DFT results

Task: estimate the r2SCAN result for the (010) surface of Ba3P4 (Fdd2) (9.2 Å film).
Answer: average nearest-neighbor distance 2.645 Å, geometric slab thickness excluding atomic radii 7.542 Å and shortest interatomic distance 2.218 Å

Task: estimate the PBE+D3(BJ) result for a two-dimensional (2D) nanosheet of HfZrS2Se2 (Cm) (2 ML).
Answer: average nearest-neighbor distance 2.583 Å, thickness excluding van der Waals radii 8.985 Å and mean interlayer distance 5.932 Å

Q: What does PBEsol give for the (110) face of TiNbRu2 (P4/mmm) (slab thickness = 8.6 Å)?
A: The average nearest-neighbor distance is 2.602 Å, the geometric slab thickness excluding atomic radii is 6.746 Å and the shortest interatomic distance is 2.530 Å.

Q: What does PBE give for the (11-20) face of TiCu (P-6m2) (slab thickness = 8.1 Å)?
A: The average nearest-neighbor distance is 2.487 Å, the geometric slab thickness excluding atomic radii is 6.913 Å and the shortest interatomic distance is 2.415 Å.

Q: What does r2SCAN give for the (001) face of TiIrSi2 (P2_1/m) (slab thickness = 12.0 Å)?
A: The average nearest-neighbor distance is 2.413 Å, the geometric slab thickness excluding atomic radii is 11.32 Å and the shortest interatomic distance is 2.364 Å.

Q: What does PBEsol give for the (10-10) face of silicon carbide (SiC) (P6_3/mmc) (slab thickness = 5.0 Å)?
A: The average nearest-neighbor distance is 1.966 Å, the geometric slab thickness excluding atomic radii is 3.860 Å and the shortest interatomic distance is 1.953 Å.

Task: estimate the PBE result for the (110) face of VWSi4 (C2/m) (slab thickness = 11.9 Å).
Answer: average nearest-neighbor distance 2.543 Å, geometric slab thickness excluding atomic radii 10.65 Å and shortest interatomic distance 2.482 Å

Q: What does PBE+D3(BJ) give for a sheet of MoSeTe (P21/m) (2 layers)?
A: The average nearest-neighbor distance is 2.615 Å, the thickness excluding van der Waals radii is 10.70 Å and the mean interlayer distance is 6.757 Å.

Task: estimate the PBEsol result for the (110) surface of galena (PbS) (Fm-3m) (4.2 Å film).
Answer: average nearest-neighbor distance 2.699 Å, geometric slab thickness excluding atomic radii 2.019 Å and shortest interatomic distance 2.699 Å

Q: What does r2SCAN give for the (010) face of Cd3SeTe2 (Imm2) (slab thickness = 13.5 Å)?
A: The average nearest-neighbor distance is 2.705 Å, the geometric slab thickness excluding atomic radii is 11.80 Å and the shortest interatomic distance is 2.618 Å.

Q: What does PBE+D3(BJ) give for a two-dimensional (2D) nanosheet of 2H-tin(IV) sulfide (P-3m1) (layer count 1)?
A: The average nearest-neighbor distance is 2.584 Å, the thickness excluding van der Waals radii is 2.970 Å and the a is 3.662 Å.

Q: What does PBEsol give for the (010) surface of Ti2SO (Imm2) (12.2 Å film) (remark: doubtful: the cells may differ in a second way, such as a distortion that only some of them made, so their differences needn't come from the stated change)?
A: The average nearest-neighbor distance is 2.103 Å, the geometric slab thickness excluding atomic radii is 10.66 Å and the shortest interatomic distance is 1.977 Å.